DFT results

C2H10Li2N2O8S2 (space group C2/c) was studied in r2SCAN+rVV10, where its rms displacement of Li along the a axis at 298 K equals 0.124 Å, its b-axis RMS displacement of Li at 298 K equals 0.126 Å, its root mean square atomic displacement (Li, ∥ c, 298 K) equals 0.125 Å, its rms displacement of C along the a axis at 298 K equals 0.125 Å, its b-axis RMS displacement of C at 298 K equals 0.152 Å and its root mean square atomic displacement (C, ∥ c, 298 K) equals 0.110 Å.
Ca3ZnON2 (space group P4/mmm) was studied in r2SCAN, where its root mean square atomic displacement (N, ∥ c, 298 K) equals 0.080 Å and its square root of the mean-square displacement (MSD) of N along an axis normal to c at 298 K equals 0.083 Å.
Zn2GeSiN4 (space group P21) was studied in r2SCAN, where its rms displacement of Zn along the a axis at 298 K equals 0.069 Å, its b-axis RMS displacement of Zn at 298 K equals 0.068 Å, its root mean square atomic displacement (Zn, ∥ c, 298 K) equals 0.067 Å, its rms displacement of Ge along the a axis at 298 K equals 0.052 Å, its b-axis RMS displacement of Ge at 298 K equals 0.054 Å and its root mean square atomic displacement (Ge, ∥ c, 298 K) equals 0.053 Å.
Within r2SCAN, apatite-type NaSr3Gd(PO4)3F is found to have a root mean square atomic displacement (Na, ∥ c, 298 K) of 0.101 Å, a square root of the mean-square displacement (MSD) of Na along an axis normal to c at 298 K of 0.135 Å, a root mean square atomic displacement (Sr, ∥ c, 298 K) of 0.082 Å, a square root of the mean-square displacement (MSD) of Sr along an axis normal to c at 298 K of 0.089 Å, a root mean square atomic displacement (Gd, ∥ c, 298 K) of 0.069 Å and a square root of the mean-square displacement (MSD) of Gd along an axis normal to c at 298 K of 0.072 Å.
La6NbO12 (space group R-3) was studied in r2SCAN, where its root mean square atomic displacement (La, ∥ c, 298 K) equals 0.077 Å, its square root of the mean-square displacement (MSD) of La along an axis normal to c at 298 K equals 0.082 Å, its root mean square atomic displacement (Nb, ∥ c, 298 K) equals 0.071 Å, its square root of the mean-square displacement (MSD) of Nb along an axis normal to c at 298 K equals 0.070 Å, its root mean square atomic displacement (O, ∥ c, 298 K) equals 0.093 Å and its square root of the mean-square displacement (MSD) of O along an axis normal to c at 298 K equals 0.094 Å.
Within r2SCAN, Y2WO6 (space group P42/mnm) is found to have a root mean square atomic displacement (Y, ∥ c, 298 K) of 0.061 Å, a square root of the mean-square displacement (MSD) of Y along an axis normal to c at 298 K of 0.089 Å, a root mean square atomic displacement (W, ∥ c, 298 K) of 0.054 Å, a square root of the mean-square displacement (MSD) of W along an axis normal to c at 298 K of 0.062 Å, a root mean square atomic displacement (O, ∥ c, 298 K) of 0.082 Å and a square root of the mean-square displacement (MSD) of O along an axis normal to c at 298 K of 0.092 Å.
BaMnGaF7 (space group C2/c) was studied in r2SCAN+U, where its rms displacement of Ga along the a axis at 298 K equals 0.090 Å, its b-axis RMS displacement of Ga at 298 K equals 0.084 Å, its root mean square atomic displacement (Ga, ∥ c, 298 K) equals 0.083 Å, its rms displacement of F along the a axis at 298 K equals 0.128 Å, its b-axis RMS displacement of F at 298 K equals 0.120 Å and its root mean square atomic displacement (F, ∥ c, 298 K) equals 0.122 Å.
CaZnOS (space group Cmc2_1) was studied in r2SCAN, where its rms displacement of O along the a axis at 298 K equals 0.092 Å, its b-axis RMS displacement of O at 298 K equals 0.086 Å, its root mean square atomic displacement (O, ∥ c, 298 K) equals 0.089 Å, its rms displacement of S along the a axis at 298 K equals 0.084 Å, its b-axis RMS displacement of S at 298 K equals 0.093 Å and its root mean square atomic displacement (S, ∥ c, 298 K) equals 0.087 Å.
Within r2SCAN, delta-Ho2Si2O7 (space group Pnma) is found to have an rms displacement of Ho along the a axis at 298 K of 0.064 Å, a b-axis RMS displacement of Ho at 298 K of 0.062 Å, a root mean square atomic displacement (Ho, ∥ c, 298 K) of 0.070 Å, an rms displacement of Si along the a axis at 298 K of 0.063 Å, a b-axis RMS displacement of Si at 298 K of 0.064 Å and a root mean square atomic displacement (Si, ∥ c, 298 K) of 0.060 Å.
Within r2SCAN+rVV10, Ba2Sr2As2O (space group I4/mmm) is found to have a root mean square atomic displacement (Ba, ∥ c, 298 K) of 0.104 Å, a square root of the mean-square displacement (MSD) of Ba along an axis normal to c at 298 K of 0.121 Å, a root mean square atomic displacement (Sr, ∥ c, 298 K) of 0.120 Å, a square root of the mean-square displacement (MSD) of Sr along an axis normal to c at 298 K of 0.094 Å, a root mean square atomic displacement (As, ∥ c, 298 K) of 0.092 Å and a square root of the mean-square displacement (MSD) of As along an axis normal to c at 298 K of 0.104 Å.
Mn2Fe(CN)6 (space group P-31m) was studied in r2SCAN, where its root mean square atomic displacement (Mn, ∥ c, 298 K) equals 0.099 Å, its square root of the mean-square displacement (MSD) of Mn along an axis normal to c at 298 K equals 0.094 Å, its root mean square atomic displacement (Fe, ∥ c, 298 K) equals 0.069 Å, its square root of the mean-square displacement (MSD) of Fe along an axis normal to c at 298 K equals 0.082 Å, its root mean square atomic displacement (C, ∥ c, 298 K) equals 0.090 Å and its square root of the mean-square displacement (MSD) of C along an axis normal to c at 298 K equals 0.098 Å.
RbCdCl3 (space group Pnma) was studied in r2SCAN+rVV10, where its rms displacement of Cl along the a axis at 298 K equals 0.144 Å, its b-axis RMS displacement of Cl at 298 K equals 0.137 Å and its root mean square atomic displacement (Cl, ∥ c, 298 K) equals 0.137 Å.
Within r2SCAN, ThCN (space group C2/m) is found to have an rms displacement of Th along the a axis at 298 K of 0.064 Å, a b-axis RMS displacement of Th at 298 K of 0.065 Å, a root mean square atomic displacement (Th, ∥ c, 298 K) of 0.067 Å, an rms displacement of C along the a axis at 298 K of 0.109 Å, a b-axis RMS displacement of C at 298 K of 0.124 Å and a root mean square atomic displacement (C, ∥ c, 298 K) of 0.091 Å.
Ba2SnO2Se2 (space group I4/mmm) was studied in r2SCAN, where its root mean square atomic displacement (Ba, ∥ c, 298 K) equals 0.107 Å, its square root of the mean-square displacement (MSD) of Ba along an axis normal to c at 298 K equals 0.089 Å, its root mean square atomic displacement (Sn, ∥ c, 298 K) equals 0.075 Å, its square root of the mean-square displacement (MSD) of Sn along an axis normal to c at 298 K equals 0.078 Å, its root mean square atomic displacement (O, ∥ c, 298 K) equals 0.110 Å and its square root of the mean-square displacement (MSD) of O along an axis normal to c at 298 K equals 0.102 Å.
Within r2SCAN, SrRh4Si3 (space group P4/mmm) is found to have a root mean square atomic displacement (Sr, ∥ c, 298 K) of 0.079 Å, a square root of the mean-square displacement (MSD) of Sr along an axis normal to c at 298 K of 0.078 Å, a root mean square atomic displacement (Rh, ∥ c, 298 K) of 0.076 Å, a square root of the mean-square displacement (MSD) of Rh along an axis normal to c at 298 K of 0.062 Å, a root mean square atomic displacement (Si, ∥ c, 298 K) of 0.089 Å and a square root of the mean-square displacement (MSD) of Si along an axis normal to c at 298 K of 0.069 Å.
Within r2SCAN, CaAl2S4 (space group Cccm) is found to have an rms displacement of Ca along the a axis at 298 K of 0.135 Å, a b-axis RMS displacement of Ca at 298 K of 0.117 Å, a root mean square atomic displacement (Ca, ∥ c, 298 K) of 0.111 Å, an rms displacement of Al along the a axis at 298 K of 0.077 Å, a b-axis RMS displacement of Al at 298 K of 0.103 Å and a root mean square atomic displacement (Al, ∥ c, 298 K) of 0.104 Å.